MoGeSi (I4mm), (110) facet, 4.6 Å thick film
functional: DFT-PBE
electron work function: 4.2 eV

ordered InTe₀.₅Se₀.₅ (P3m1), atomically thin sheet, layer count 1
functional: PBEsol+D3
remark: doubtful: it includes the strain energy of another functional's geometry
formation energy from the elements: -0.3 eV atom⁻¹

BiTaN2S (P-6m2)
functional: DFT-PBEsol
average DOS within approximately ±0.4 eV of the Fermi level: 0.156 states/eV per atom

ordered BiSeI₀.₅Br₀.₅ (Pmn2₁)
functional: DFT-r2SCAN
directional harmonic mean hole mass ⟨1/mh*⟩⁻¹: 1.027 m_0

ordered Cd₀.₅Hg₀.₅Te (P3m1), neutral H interstitial, 36-site supercell, all Δμ = 0 relative to the elemental phases
functional: DFT-PBEsol
remark: doubtful
ΔEf: 1.2 eV

MoW2N3 (R32), neutral Mo vacancy, 24-atom cell
functional: DFT-PBEsol
average DOS within approximately ±0.4 eV of the Fermi level: 0.420 states/eV per atom

InAlO3 (R3m)
functional: HSE06@PBE
computed Eg: 3.9 eV

VSiC₂ (P6₃mc), neutral Si antisite on the C site (next to 3 Si and 1 V), 32-site supercell, all Δμ = 0 relative to the elemental phases
functional: DFT-PBE
remark: doubtful: it includes the strain energy of another functional's geometry
ΔEf: 2.8 eV

ZrTiSi2, (100) film, about 7 Å thick (on the ordered crystal's own axes), with Co for the outermost Ti
functional: DFT-PBEsol
electron work function: 4.2 eV

ordered Al₀.₅Ga₀.₅Cl₃ (C2)
functional: PBE0@PBE
computed minimum direct band gap: 5.995 eV

ordered Al₀.₂₅Ga₀.₇₅F₃ (Im-3m)
functional: PET-MAD-S 1.6 (machine-learned potential)
incompressibility: 128 GPa

cubic diamond (C), B at a substitutional site, substituted fraction x = 1/54
functional: PET-MAD-S 1.6+D3(BJ) (machine-learned potential)
energy of substitution: 0.7 eV

LuCoMnSi₂ (lutetium cobalt manganese silicide) (I-4m2), neutral Lu antisite on the Co site, 25-site supercell, all Δμ = 0 relative to the elemental phases
functional: DFT-PBE
remark: doubtful
ΔEf: 2.8 eV

Ca-Cu compound Ca₂Cu (Pnma), (010) facet, 8.3 Å thick film
functional: DFT-PBEsol
electron work function: 3.0 eV

Si₂CGe (Pmc2₁), (110) facet, 9.0 Å thick film
functional: PBE+D3
computed Eg: 0.7 eV

HfTiO4 (I-4m2), (100) surface, 7.8 Å film
functional: r2SCAN+rVV10
computed minimum direct band gap: 3.755 eV

HCu2PO5 (Pnnm), N substituting for O (site 2 of 4), 1 in 20
functional: DFT-PBE
remark: doubtful
energy of substitution: 3.6 eV

AlNO₄ (I-4), (100) facet, 6.9 Å thick film
functional: PBE+D3
surface energy σ: -0.4 J/m²

Ti₅Nb₂C₃N₄ (R3m)
functional: MACE-MPA-0 (machine-learned potential)
formation energy from the elements: -1.2 eV atom⁻¹

YB₆ (yttrium boride) (Pm-3m), (111) facet, 4.7 Å thick film
functional: DFT-r2SCAN
remark: doubtful: it includes the strain energy of another functional's geometry
surface energy σ: 1.6 J/m²

Ba2Te3 (I41md), (110) surface, 9.4 Å film
functional: DFT-HSE06
IP: 4.8 eV

γ-TiCu (P4/nmm), (001) surface, 5.8 Å film
functional: DFT (LDA)
surface energy σ: 3.3 J/m²

Ba₂F₂BrCl (P4mm), Se on the Cl site, substituted fraction x = 1/4
functional: DFT-PBEsol
total magnetization of the cell: 1 μ_B

ordered AlAs₀.₅Sb₀.₅ (R3m), (11-20) facet, 18.7 Å thick film
functional: DFT (LDA)
mean nearest-neighbour distance: 2.485 angstrom
geometric slab thickness excluding atomic radii: 17.54 angstrom
shortest interatomic contact: 2.409 angstrom